Simulation summary

PBEsol+D3(BJ) gives an oxygen atom occupying a sulfur lattice site (O_S) (5-fold site) in Na₂GeS₃ (P2₁/c, No. 14) (1 of 12 replaced) (remark: doubtful: it includes the strain energy of another functional's geometry) a substitution energy E_sub of -1.20 eV.
r2SCAN+D3(BJ) gives a two-dimensional structure of cadmium iodide (CdI₂) (R3̄m, No. 166) (3-layer stack) a cleaving energy of 0.20 J/m2.
hybrid DFT (HSE06) predicts that the (100) BaPdAlSi₂ surface (I4̄m2, No. 119) (8.6 Å thin film) has a calculated band-gap energy of 0.00 eV.
WC gives Mg₆Hg₄SeSTe₈ (Pm, No. 6) (remark: doubtful: it includes the strain energy of another functional's geometry) an E_form of -0.60 eV/atom.